DFT results

formula, symmetry, case, theory, remark, result
α-quartz germanium dioxide, -, B-for-Ge substitution (BGe), DFT-r2SCAN, -, "net atomic charge of B from Bader analysis, defect charge state +1 2.45 e; net atomic charge of B from Bader analysis, defect charge state -1 2.46 e"
2H-MoTe2, P63/mmc, interstitial B, r2SCAN+rVV10, -, "net atomic charge of B from Bader analysis, defect charge state +1 -0.39 e; net atomic charge of B from Bader analysis, defect charge state 0 -0.35 e; net atomic charge of B from Bader analysis, defect charge state -1 -0.31 e"
indium antimonide-I, -, interstitial B (B_i), r2SCAN+rVV10, -, "net atomic charge of B from Bader analysis, defect charge state +1 -0.43 e"
cubic strontium titanate, "Pm-3m, No. 221", B-for-Sr substitution (BSr), DFT-r2SCAN, -, "net atomic charge of B from Bader analysis, defect charge state +1 2.39 e"
HZO, "Cmmm, No. 65", B-for-Zr substitution (BZr), DFT-r2SCAN, -, "net atomic charge of B from Bader analysis, defect charge state +3 2.42 e; net atomic charge of B from Bader analysis, defect charge state -1 2.42 e"
sphalerite zinc selenide, -, B-for-Se substitution (BSe), DFT-r2SCAN, -, "net atomic charge of B from Bader analysis, defect charge state +1 -0.18 e; net atomic charge of B from Bader analysis, defect charge state 0 -0.41 e; net atomic charge of B from Bader analysis, defect charge state -2 -0.67 e"
ferroelectric orthorhombic zirconia, -, B-for-Zr substitution (BZr), DFT-r2SCAN, -, "net atomic charge of B from Bader analysis, defect charge state +3 2.42 e; net atomic charge of B from Bader analysis, defect charge state +2 2.42 e; net atomic charge of B from Bader analysis, defect charge state +1 2.42 e; net atomic charge of B from Bader analysis, defect charge state -1 2.41 e"
cristobalite-like germanium diselenide, "I-42d, No. 122", interstitial B (B_i), r2SCAN+rVV10, the guest may have taken a host atom's site, "net atomic charge of B from Bader analysis, defect charge state +2 0.78 e; net atomic charge of B from Bader analysis, defect charge state +1 0.77 e"
zinc-blende cadmium sulfide, -, interstitial B (B_i), DFT-r2SCAN, -, "net atomic charge of B from Bader analysis, defect charge state +3 1.74 e; net atomic charge of B from Bader analysis, defect charge state +1 0.82 e; net atomic charge of B from Bader analysis, defect charge state 0 0.52 e"
monoclinic HfO2, P21/c, B on Hf's site, DFT-r2SCAN, -, "net atomic charge of B from Bader analysis, defect charge state +3 2.42 e; net atomic charge of B from Bader analysis, defect charge state -1 2.42 e"
fluorite calcium fluoride, -, interstitial B (B_i), DFT-r2SCAN, -, "net atomic charge of B from Bader analysis, defect charge state +3 2.52 e; net atomic charge of B from Bader analysis, defect charge state +1 0.97 e; net atomic charge of B from Bader analysis, defect charge state 0 0.28 e; net atomic charge of B from Bader analysis, defect charge state -1 -0.42 e; net atomic charge of B from Bader analysis, defect charge state -3 -1.76 e"
anatase titanium dioxide, "I4_1/amd, No. 141", B-for-Ti substitution (BTi), DFT-r2SCAN, this charge state isn't settled, "net atomic charge of B from Bader analysis, defect charge state +3 2.44 e; net atomic charge of B from Bader analysis, defect charge state +2 2.43 e; net atomic charge of B from Bader analysis, defect charge state -1 2.43 e"
indium gallium zinc oxide, "R3m, No. 160", B-for-In substitution (BIn), DFT-r2SCAN, this charge state isn't settled, "net atomic charge of B from Bader analysis, defect charge state +3 2.42 e"
cuprite (cuprous oxide), -, B-for-O substitution (BO), DFT-r2SCAN, -, "net atomic charge of B from Bader analysis, defect charge state +1 0.87 e; net atomic charge of B from Bader analysis, defect charge state 0 0.85 e; net atomic charge of B from Bader analysis, defect charge state -1 0.80 e"
2H-tungsten disulfide, -, B-for-S substitution (BS), r2SCAN+rVV10, -, "net atomic charge of B from Bader analysis, defect charge state 0 -0.41 e; net atomic charge of B from Bader analysis, defect charge state -1 -0.44 e"
ferroelectric lithium tantalate, "R3c, No. 161", interstitial B (B_i), DFT-r2SCAN, -, "net atomic charge of B from Bader analysis, defect charge state +3 2.41 e; net atomic charge of B from Bader analysis, defect charge state +1 1.67 e; net atomic charge of B from Bader analysis, defect charge state -1 0.87 e"